Calculated properties

[GGA-PBEsol] dicobalt boride (Co2B) (I4/mcm), (101) surface, slab thickness = 4.8 Å: mean distance to the nearest neighbour = 2.041 Å, distance between the film's outermost nuclei = 3.490 Å, shortest distance between two atoms = 2.013 Å
[r2SCAN+rVV10] B5P3As2 (Imm2), selenium substituting for phosphorus (site 2 of 2), 1 of 9 replaced (remark: doubtful: it includes the strain energy of another functional's geometry): substitution energy = 2.50 eV
[PBE+D4] intermetallic CaLaCd2 (Fm-3m): calculated band gap = 0.00 eV
[SevenNet-l3i5+D3(BJ) (machine-learned potential)] delta-gallium selenide (P63mc), ultrathin sheet, N = 2 layers: cleavage energy = 0.31 J/m2
[MACE-MPA-0 (machine-learned potential)] ordered Mg0.25Hg0.75S (P3m1): shear modulus (Hill average) = 14.50 GPa, Young's modulus (Hill average) = 39.56 GPa, elastic constant C11 = 70.71 GPa, elastic constant C12 = 43.10 GPa, elastic constant C13 = 33.00 GPa, elastic constant C33 = 77.53 GPa
[GGA-PBE] NaLiAu2Ge2 (Imm2): density of states within about 0.4 eV of the Fermi level = 0.265 states/eV per atom
[GGA-PBE] Ag6InSn (Pmm2), neutral Sn vacancy, 32-atom cell: mean outward shift of the defect site's first shell of neighbours = -0.067 Å, largest shift of a host atom = 0.124 Å
[r²SCAN] B19 TiAu (Pmma), (110) surface, 4.9 Å film (remark: doubtful: it includes the strain energy of another functional's geometry): surface energy = 1.52 J/m2
[GGA-PBE] scheelite-type PbWO4 (I41/a), (001) surface, 11.9 Å film: electron affinity = 3.92 eV
[LDA] TiMoS2Te2 (P3m1), bismuth substituting for titanium, 1 of 4 replaced (remark: doubtful: it includes the strain energy of another functional's geometry): substitution energy = 3.89 eV
[r2SCAN+D3(BJ)] 6H-cadmium iodide (P3m1), selenium substituting for iodine (site 3 of 6), 16.7% Se doping: net spin moment of the cell = 1 μB, largest spin moment on one atom = 0.310 μB
[PBE0@PBE] YAlO3 (R-3c), (11-20) surface, 10.5 Å film: calculated band gap = 6.53 eV
[GGA-PBEsol] W3TeS5, sheet: formation energy = -0.77 eV/atom
[Stillinger-Weber (force field)] Zn4Se2STe (Pmm2): shear modulus (Hill average) = 35.17 GPa, Young's modulus (Hill average) = 92.46 GPa, highest zone-centre vibration of the computed cell = 429.3 cm⁻¹, Poisson's ratio (Hill average) = 0.314, longitudinal speed of sound in a polycrystal = 5.044 km/s, transverse speed of sound in a polycrystal = 2.625 km/s
[SCAN] ordered Mg0.8Zn0.1Cd0.1O (C2/m) (remark: doubtful: it includes the strain energy of another functional's geometry): energy of mixing from Mg4ZnO5 and Mg4CdO5 in the Immm structure = 2.417 meV/atom
[GGA-PBEsol] alpha-strontium disilicide (001), slab thickness = 6.5 Å: mean distance to the nearest neighbour = 2.607 Å, distance between the film's outermost nuclei = 5.109 Å, shortest distance between two atoms = 2.328 Å
[GGA-PBEsol] Sn2CGe (100) (Pmn21), slab thickness = 5.8 Å: surface energy = 0.96 J/m2
[GGA-PBE] C40 TaSi2 (P6422), (0001) surface, 8.7 Å film: work function = 4.34 eV [experimental value: TaSi2 (P6222): work function = 4.71 eV (298 K)]
[r²SCAN] TiRuV4W2O20 (Pm): density = 4.041 g/cm³, mean distance to the nearest neighbour = 1.742 Å, lattice constant a = 6.749 Å, lattice constant b = 5.456 Å, lattice constant c = 11.62 Å, β of the conventional cell = 92.68 °
[GGA-PBE] In3Cu5O4 (P2), (100) surface, 4.5 Å film: ionization potential = 4.25 eV
[SevenNet-0 (machine-learned potential)] lithium scandium indium oxide Li2ScInO4 (I-4m2), (100) surface, slab thickness = 6.4 Å: surface energy = 0.72 J/m2
[PET-OMat-S (machine-learned potential)] ordered Ta0.5Nb0.5N (Pmm2) (remark: without LO-TO splitting): highest zone-center phonon = 571 cm-1
[GGA-PBE] ordered Ge1.5Si1.5N4 (Pm), carbon substituting for nitrogen (site 3 of 8), 1 of 16 replaced: net spin moment of the cell = 0.999 μB, largest spin moment on one atom = 0.353 μB
[GGA-PBEsol] GeSb2Se4, arsenic substituting for selenium (next to 3 Ge) in a sheet, 1 of 16 replaced (remark: doubtful): work function = 5.18 eV
[CHGNet 0.3.0 (machine-learned potential)] Si3C (P3m1), (11-20) surface, 6.8 Å film: surface energy = 0.73 J/m2
[PBE+D3(BJ)] Hg2PI (R3m), ultrathin sheet, layer number N = 1: mean distance to the nearest neighbour = 2.621 Å, height between the outermost atoms = 4.220 Å, lattice constant a = 4.382 Å
[HSE06@PBE] tin platinum sulfide SnPtS4 (P2/m), ultrathin sheet, N = 2 layers: ionization potential = 6.71 eV
[HSE] potassium titanium lead oxide K8TiPbO8 (P1) (remark: doubtful: it includes the strain energy of another functional's geometry): energy of mixing from K4PbO4 and K4TiO4 in the P-1 structure = 4.735 meV/atom
[GGA-PBEsol] B2PAs (P-4m2), neutral boron vacancy, 32-atom simulation cell (remark: doubtful: the moment doesn't fit the electron count, so bands are partly filled on this k-mesh): net spin moment of the cell = 1.138 μB, largest spin moment on one atom = 0.096 μB
[PBEsol0] Ga3PAs2 (P3m1), neutral arsenic vacancy (site 2 of 2), 24-atom simulation cell (remark: doubtful: the step to a band edge, which was taken from another method's bands, may not hold here): calculated gap between filled and empty levels = 0.000 eV
[GGA-PBEsol] ScGaGeSiO7 (P1): elastic Debye temperature = 561.4 K
[r²SCAN] ordered Al0.5In0.25Ga0.25P (Pm): transverse speed of sound in a polycrystal = 3.657 km/s, elastic Debye temperature = 434.2 K